Calculated properties

crystal & case & functional & remark & net Ir growth per cycle at 100 °C [atoms/nm²] & net Ir growth per cycle at 200 °C [atoms/nm²] \\
\hline
thermal ALD of iridium on Ir(111) with Ir(N,N'-dimethylacetamidinate)(CO)2 followed by HCOOH & doses: 10 Pa for 2 s then 100 Pa for 10 s, with 5 s purges, Me-amd: N,N'-dimethylacetamidinate & a mean-field microkinetic model on r²SCAN+rVV10//rev-vdW-DF2 (worse than guessing on published processes) & this model missed its lab check; the model has no sink for the precursor's carbon, so any that stays limits growth; no growth of Ir, with solid C favoured; that may be false, as this functional puts deposition too far uphill; not yet steady & 0.0063 & 0.13 \\